Calculated properties

According to r²SCAN, a hydroxyl's O at an O vacancy holding two H (charge +2) in amorphous In-Ga-Zn-O (In:Ga:Zn = 1:2:1) (remark: such values missed their lab check; a learned potential made the glass; some sites include a lasting rearrangement of the glass) has an average absolute ¹⁷O quadrupole coupling constant C_Q for 8 sites of 5.74 MHz, a lowest absolute value of C_Q(¹⁷O) across 8 sites of 4.24 MHz, a maximum magnitude of the ¹⁷O quadrupolar coupling constant C_Q over 8 sites of 6.78 MHz and a variability (1 SD) in the magnitude of the ¹⁷O QCC (C_Q) across 8 sites of 0.74 MHz.
At the LAK on r2SCAN geometries level, a hydroxyl's O at interstitial H (charge +1) in amorphous InGaZnO4 (cooled at 3 K/ps) (remark: such values missed their lab check; a learned potential made the glass; some sites include a lasting rearrangement of the glass) shows an average absolute ¹⁷O quadrupole coupling constant C_Q for the 4 sites where O is bonded to 1 In and 1 Ga of 5.43 MHz.
According to LAK on r2SCAN geometries, the O atom (of those within 4 Å) whose 1s level changes most at an O vacancy holding one H (charge -1; with two electrons trapped on metals) in amorphous In-Zn oxide (In:Zn = 1:5) (remark: such values missed their lab check; a learned potential made the glass; most sites may ionize in a larger cell; some sites include a lasting rearrangement of the glass; most sites are probably less stable than at charge +1) has an average absolute ¹⁷O quadrupole coupling constant C_Q for 19 sites of 2.34 MHz, a lowest absolute value of C_Q(¹⁷O) across 19 sites of 0.80 MHz, a maximum magnitude of the ¹⁷O quadrupolar coupling constant C_Q over 19 sites of 4.62 MHz, a variability (1 SD) in the magnitude of the ¹⁷O QCC (C_Q) across 19 sites of 1.05 MHz, an average absolute ¹⁷O quadrupole coupling constant C_Q for the 4 sites where O is bonded to 2 In and 2 Zn of 2.14 MHz and an average absolute ¹⁷O quadrupole coupling constant C_Q for the 7 sites where O is bonded to 1 In and 3 Zn of 1.80 MHz.
At the LAK on r2SCAN geometries level, the O atom (of those within 4 Å) whose 1s level changes most at an O vacancy (charge +2) in amorphous In-Ga oxide (In:Ga = 1:1) (remark: such values missed their lab check; a learned potential made the glass; some sites aren't minima in HSE06; some sites include a lasting rearrangement of the glass) shows a mean ¹⁷O abs(C_Q), 3 sites bonded to 3 In of 4.35 MHz, an average absolute ¹⁷O quadrupole coupling constant C_Q for the 9 sites where O is bonded to 3 In and 1 Ga of 2.57 MHz, a mean ¹⁷O abs(C_Q), 3 sites bonded to 4 In of 2.05 MHz and an average absolute ¹⁷O quadrupole coupling constant C_Q for the 9 sites where O is bonded to 1 In and 2 Ga of 4.22 MHz.
According to r²SCAN, the O atom (of those within 4 Å) whose 1s level changes most at an O vacancy (charge 0) in amorphous In-Ga-Zn oxide (In:Ga:Zn = 5:1:6) (remark: such values missed their lab check; a learned potential made the glass; some sites may ionize in a larger cell; some sites include a lasting rearrangement of the glass) has an average absolute ¹⁷O quadrupole coupling constant C_Q for 26 sites of 2.95 MHz, a lowest absolute value of C_Q(¹⁷O) across 26 sites of 0.79 MHz, a maximum magnitude of the ¹⁷O quadrupolar coupling constant C_Q over 26 sites of 6.10 MHz, a variability (1 SD) in the magnitude of the ¹⁷O QCC (C_Q) across 26 sites of 1.33 MHz, an average absolute ¹⁷O quadrupole coupling constant C_Q for the 3 sites where O is bonded to 1 Ga and 3 Zn of 2.03 MHz and a mean magnitude of the nuclear quadrupole coupling constant C_Q of ¹⁷O over the 3 sites bonded to 2 In, 1 Ga and 1 Zn of 2.34 MHz.
According to LAK on r2SCAN geometries, the O atom (of those within 4 Å) whose 1s level changes most at an O vacancy (charge 0) in amorphous In-Ga-Zn-O (In:Ga:Zn = 3:2:1) (remark: such values missed their lab check; a learned potential made the glass; some sites may ionize in a larger cell; some sites aren't minima in HSE06; some sites include a lasting rearrangement of the glass) has a mean magnitude of the nuclear quadrupole coupling constant C_Q of ¹⁷O over the 7 sites bonded to 1 In, 1 Ga and 1 Zn of 4.58 MHz.
At the HSE06 on r2SCAN geometries level, a hydroxyl's O at interstitial H (charge +1) in amorphous In-Ga-Zn-O (In:Ga:Zn = 2:1:2) (remark: such values missed their lab check; a learned potential made the glass; some sites aren't minima in HSE06; some sites include a lasting rearrangement of the glass) shows an average absolute ¹⁷O quadrupole coupling constant C_Q for 28 sites of 5.20 MHz, a lowest absolute value of C_Q(¹⁷O) across 28 sites of 3.02 MHz, a maximum magnitude of the ¹⁷O quadrupolar coupling constant C_Q over 28 sites of 7.07 MHz, a variability (1 SD) in the magnitude of the ¹⁷O QCC (C_Q) across 28 sites of 1.05 MHz, a mean ¹⁷O abs(C_Q), 4 sites bonded to 2 In of 6.06 MHz and an average absolute ¹⁷O quadrupole coupling constant C_Q for the 3 sites where O is bonded to 2 In and 1 Ga of 3.85 MHz.
At the LAK on r2SCAN geometries level, the O atom (of those within 4 Å) whose 1s level changes most at an O vacancy (charge 0) in amorphous In-Ga-Zn-O (In:Ga:Zn = 10:1:1) (remark: such values missed their lab check; a learned potential made the glass; some sites may ionize in a larger cell; some sites aren't minima in HSE06; some sites include a lasting rearrangement of the glass) shows a mean ¹⁷O abs(C_Q), 8 sites bonded to 4 In of 2.28 MHz.
According to LAK on r2SCAN geometries, the O atom (of those within 4 Å) whose 1s level changes most at interstitial H (charge -1) in amorphous In-Ga-Zn-O (In:Ga:Zn = 2:3:1) (remark: such values missed their lab check; a learned potential made the glass; some sites aren't minima in HSE06; some sites include a lasting rearrangement of the glass; most sites probably have a lower form) has an average absolute ¹⁷O quadrupole coupling constant C_Q for 32 sites of 4.16 MHz, a lowest absolute value of C_Q(¹⁷O) across 32 sites of 1.35 MHz, a maximum magnitude of the ¹⁷O quadrupolar coupling constant C_Q over 32 sites of 6.99 MHz, a variability (1 SD) in the magnitude of the ¹⁷O QCC (C_Q) across 32 sites of 1.22 MHz, an average absolute ¹⁷O quadrupole coupling constant C_Q for the 4 sites where O is bonded to 2 In and 1 Ga of 3.89 MHz and an average absolute ¹⁷O quadrupole coupling constant C_Q for the 3 sites where O is bonded to 3 In and 1 Ga of 2.80 MHz.
At the HSE06 on r2SCAN geometries level, a hydroxyl's O at interstitial H (charge -1; with two electrons trapped on metals) in non-crystalline Ga-Zn oxide of metal composition Ga:Zn = 1:2 (remark: such values missed their lab check; a learned potential made the glass; some sites may ionize in a larger cell; some sites aren't minima in HSE06; most sites include a lasting rearrangement of the glass; most sites are probably less stable than at charge +1) shows an average absolute ¹⁷O quadrupole coupling constant C_Q for the 10 sites where O is bonded to 1 Ga and 2 Zn of 4.97 MHz, a mean ¹⁷O abs(C_Q), 6 sites bonded to 2 Zn of 6.52 MHz and a mean ¹⁷O abs(C_Q), 8 sites bonded to 3 Zn of 5.60 MHz.
According to LAK on r2SCAN geometries, the O atom (of those within 4 Å) whose 1s level changes most at an O vacancy holding two H (charge 0) in amorphous In-Ga-Zn-O (In:Ga:Zn = 4:2:3) (remark: such values missed their lab check; a learned potential made the glass) has an average absolute ¹⁷O quadrupole coupling constant C_Q for 6 sites of 3.42 MHz, a lowest absolute value of C_Q(¹⁷O) across 6 sites of 1.55 MHz, a maximum magnitude of the ¹⁷O quadrupolar coupling constant C_Q over 6 sites of 5.17 MHz and a variability (1 SD) in the magnitude of the ¹⁷O QCC (C_Q) across 6 sites of 1.69 MHz.
At the LAK on r2SCAN geometries level, a hydroxyl's O at interstitial H (charge -1; with two electrons trapped on metals) in amorphous In-Ga oxide (In:Ga = 2:1) (remark: such values missed their lab check; a learned potential made the glass; most sites may ionize in a larger cell; some sites aren't minima in HSE06; some sites include a lasting rearrangement of the glass; most sites are probably less stable than at charge +1) shows an average absolute ¹⁷O quadrupole coupling constant C_Q for 33 sites of 5.63 MHz, a lowest absolute value of C_Q(¹⁷O) across 33 sites of 3.70 MHz, a maximum magnitude of the ¹⁷O quadrupolar coupling constant C_Q over 33 sites of 7.19 MHz, a variability (1 SD) in the magnitude of the ¹⁷O QCC (C_Q) across 33 sites of 1.02 MHz, a mean ¹⁷O abs(C_Q), 5 sites bonded to 2 In of 6.17 MHz and an average absolute ¹⁷O quadrupole coupling constant C_Q for the 10 sites where O is bonded to 2 In and 1 Ga of 5.75 MHz.